Formula  Case  Functional  Remark  IR band intensity per simulation cell (electric field along the surface normal) [km/mol]
β-Si3N4(0001) with 6.0 NH2 and 6.0 NH per nm²  band of the Si-N stretch of NH2 bonded to Si (mixed with the motion of the slab's own bonds; the higher in wavenumber of 2 such; 2 modes per cell) at the reacting site after the step N-HfCl(NH2)2* + NH3 → N-Hf(NH2)3* + HCl (earlier: HfCl4 binds at N-H and loses Cl as HCl, then NH3 replaces the grafted group's Cl with NH2, releasing HCl (twice)), 1.5 nm² cell  rev-vdW-DF2  not checked against measurements; the product may have lower forms; less sure, as it couples to atoms that were held  92